Calculated properties

With DFT (r2SCAN), we obtain for a Ga atom (bonded to 4 O; to 5 O without the defect; 2.45 Å from the defect) at an O vacancy (charge +2; the missing O was bonded to 3 Ga and 1 Zn; nearest metals Ga at 2.4 Å, Ga at 2.4 Å, Ga at 2.5 Å, Zn at 2.7 Å and Zn at 3.0 Å) in amorphous Ga-Zn-O with Ga:Zn = 2:1 (remark: such values missed their lab check; a learned potential made the glass; includes a lasting rearrangement of the glass) a quadrupole interaction constant C_Q of the ⁷¹Ga nucleus of 15.1 MHz and an electric-field-gradient (EFG) asymmetry η of 0.65.
Calculations on a Ga atom (bonded to 4 O; 3.93 Å from the defect) at an O vacancy with one H 6.0 Å away (charge -1; as H on metal; the missing O was bonded to 1 In and 2 Ga; the metals nearest to the vacant site are In at 2.0 Å, Zn at 2.3 Å, Ga at 2.5 Å, Ga at 3.0 Å and In at 3.1 Å) in amorphous In-Ga-Zn oxide (In:Ga:Zn = 2:3:1) with DFT (r2SCAN) (remark: such values missed their lab check; a learned potential made the glass; it may ionize in a larger cell; metals trap two of the electrons, and in HSE06 such forms are almost never as stable as charge +1) yield a quadrupole interaction constant C_Q of the ⁷¹Ga nucleus of 12.5 MHz and an electric-field-gradient (EFG) asymmetry η of 0.63.
Calculations on a Ga atom (bonded to 5 O; 2.42 Å from the defect) at interstitial H (charge -1; as a hydroxyl; nearest metals In at 2.4 Å, Ga at 2.4 Å, Ga at 2.5 Å, Ga at 2.8 Å and Ga at 3.1 Å) in amorphous In-Ga-O with In:Ga = 1:1 with HSE06 on r2SCAN geometries (remark: such values missed their lab check; a learned potential made the glass; it may ionize in a larger cell; metals trap two of the electrons, and in HSE06 such forms are almost never as stable as charge +1) yield a quadrupole interaction constant C_Q of the ⁷¹Ga nucleus of 14.2 MHz.
With DFT (r2SCAN), we obtain for a Ga atom (bonded to 4 O; 3.40 Å from the defect) at an O vacancy with two H 3.9 and 4.1 Å away (charge 0; as two H on metals; the missing O was bonded to 3 Ga; the metals nearest to the vacant site are Ga at 2.1 Å, Ga at 2.1 Å, Ga at 2.8 Å, Ga at 2.9 Å and Ga at 2.9 Å) in amorphous In-Ga-O with In:Ga = 1:5 (remark: such values missed their lab check; a learned potential made the glass; includes a lasting rearrangement of the glass) a quadrupole interaction constant C_Q of the ⁷¹Ga nucleus of -13.3 MHz and an electric-field-gradient (EFG) asymmetry η of 0.05.
Calculations on a Ga atom (bonded to 4 O at 1.82 to 1.89 Å) in amorphous In-Ga oxide (In:Ga = 1:2) (defect-free, quenched sample 6) with DFT (r2SCAN) (remark: such values missed their lab check; a learned potential made the glass) yield a quadrupole interaction constant C_Q of the ⁷¹Ga nucleus of 23.7 MHz and an electric-field-gradient (EFG) asymmetry η of 0.87.
With HSE06 on r2SCAN geometries, we obtain for a Ga atom (bonded to 5 O at 1.85 to 2.15 Å) in amorphous InGaZnO_x (In/Ga/Zn molar ratio 3/2/1) (melt-quench model no. 6, without defects) (remark: such values missed their lab check; a learned potential made the glass) a quadrupole interaction constant C_Q of the ⁷¹Ga nucleus of -5.9 MHz.
With HSE06 on r2SCAN geometries, we obtain for a Ga atom (bonded to 4 O; 3.47 Å from the defect) at an O vacancy (charge 0; the missing O was bonded to 2 In and 1 Ga; nearest metals Ga at 1.5 Å, In at 1.7 Å, In at 2.2 Å, Ga at 3.3 Å and Ga at 3.5 Å) in amorphous InGaZnO_x (In/Ga/Zn molar ratio 1/1/2) (remark: such values missed their lab check; a learned potential made the glass) a quadrupole interaction constant C_Q of the ⁷¹Ga nucleus of -10.7 MHz.
Calculations on a Ga atom (bonded to 4 O; to 5 O without the defect; 2.21 Å from the defect) at an O vacancy (charge +2; the missing O was bonded to 3 Ga; nearest metals Ga at 2.1 Å, Ga at 2.2 Å, Ga at 3.0 Å, Ga at 3.1 Å and Ga at 3.3 Å) in amorphous Ga2O3 with LAK on r2SCAN geometries (remark: such values missed their lab check; a learned potential made the glass) yield a quadrupole interaction constant C_Q of the ⁷¹Ga nucleus of 18.4 MHz.
Calculations on a Ga atom (bonded to 4 O; 3.72 Å from the defect) at an O vacancy (charge +2; the missing O was bonded to 2 Ga and 1 Zn; nearest metals Ga at 2.0 Å, Ga at 2.4 Å, Zn at 2.7 Å, Ga at 3.5 Å and Ga at 3.7 Å) in amorphous Ga-Zn oxide (Ga:Zn = 1:1) with LAK on r2SCAN geometries (remark: such values missed their lab check; a learned potential made the glass) yield a quadrupole interaction constant C_Q of the ⁷¹Ga nucleus of 13.3 MHz.
Calculations on a Ga atom (bonded to 4 O; 3.23 Å from the defect) at an O vacancy (charge +2; the missing O was bonded to 1 In, 1 Ga and 1 Zn; nearest metals In at 2.3 Å, Zn at 2.7 Å, Zn at 2.7 Å, Ga at 3.2 Å and Ga at 3.4 Å) in amorphous In-Ga-Zn oxide (In:Ga:Zn = 4:2:3) with DFT (r2SCAN) (remark: such values missed their lab check; a learned potential made the glass; includes a lasting rearrangement of the glass) yield a quadrupole interaction constant C_Q of the ⁷¹Ga nucleus of -21.3 MHz and an electric-field-gradient (EFG) asymmetry η of 0.81.
Calculations on a Ga atom (bonded to 5 O; 3.54 Å from the defect) at interstitial H (charge -1; as a hydroxyl; nearest metals Zn at 2.3 Å, Zn at 2.4 Å, Ga at 2.6 Å, Zn at 2.8 Å and Ga at 3.1 Å) in amorphous InGaZnO_x (In/Ga/Zn molar ratio 1/2/1) with LAK on r2SCAN geometries (remark: such values missed their lab check; a learned potential made the glass; metals trap two of the electrons, and in HSE06 such forms are almost never as stable as charge +1) yield a quadrupole interaction constant C_Q of the ⁷¹Ga nucleus of 19.6 MHz.
Calculations on a Ga atom (with a share of the trapped electrons; neighbours O at 1.85, 1.90, 1.98 and 2.34 Å; nearest metal Ga at 2.39 Å; 4.15 Å from the defect) at interstitial H (charge -1; as a hydroxyl; nearest metals Ga at 2.4 Å, Zn at 2.5 Å, Zn at 2.5 Å, Ga at 2.6 Å and Ga at 2.7 Å) in amorphous Ga-Zn-O with Ga:Zn = 5:1 with LAK on r2SCAN geometries (remark: such values missed their lab check; a learned potential made the glass; metals trap two of the electrons; includes a lasting rearrangement of the glass) yield a quadrupole interaction constant C_Q of the ⁷¹Ga nucleus of -26.1 MHz and an electric-field-gradient (EFG) asymmetry η of 0.29.
Calculations on a Ga atom (bonded to 5 O; 3.80 Å from the defect) at an O vacancy with one H 4.0 Å away (charge +1; as H on metal; the missing O was bonded to 1 In and 2 Zn; the metals nearest to the vacant site are Zn at 1.8 Å, In at 2.2 Å, Zn at 2.3 Å, In at 2.8 Å and Ga at 3.1 Å) in InGaZnO4 quenched into the amorphous state at 270 K ps⁻¹ with HSE06 on r2SCAN geometries (remark: such values missed their lab check; a learned potential made the glass; includes a lasting rearrangement of the glass) yield a quadrupole interaction constant C_Q of the ⁷¹Ga nucleus of 14.2 MHz.
With HSE06 on r2SCAN geometries, we obtain for a Ga atom (bonded to 6 O; 3.34 Å from the defect) at interstitial H (charge -1; as H on metal; nearest metals Ga at 1.6 Å, Ga at 2.1 Å, In at 3.1 Å, Ga at 3.3 Å and Ga at 3.4 Å) in amorphous InGaZnO_x (In/Ga/Zn molar ratio 1/4/1) (remark: such values missed their lab check; a learned potential made the glass; usually not the lowest form at this charge; includes a lasting rearrangement of the glass) a quadrupole interaction constant C_Q of the ⁷¹Ga nucleus of 12.4 MHz.
Calculations on a Ga atom (bonded to 4 O at 1.80 to 1.91 Å) in amorphous Ga-Zn-O with Ga:Zn = 1:2 (melt-quench model no. 7, without defects) with DFT (r2SCAN) (remark: such values missed their lab check; a learned potential made the glass) yield a quadrupole interaction constant C_Q of the ⁷¹Ga nucleus of 17.8 MHz and an electric-field-gradient (EFG) asymmetry η of 0.23.
Calculations on a Ga atom (bonded to 4 O; 3.55 Å from the defect) (the higher in coupling of 2 such) at an O vacancy with one H 2.2 Å away (charge -1; as H on metal; the missing O was bonded to 2 In and 1 Zn; the metals nearest to the vacant site are Zn at 1.7 Å, In at 2.0 Å, In at 2.4 Å, Zn at 2.9 Å and Ga at 3.5 Å) in amorphous InGaZnO_x (In/Ga/Zn molar ratio 2/1/2) with HSE06 on r2SCAN geometries (remark: such values missed their lab check; a learned potential made the glass; metals trap two of the electrons, and in HSE06 such forms are almost never as stable as charge +1) yield a quadrupole interaction constant C_Q of the ⁷¹Ga nucleus of 22.4 MHz.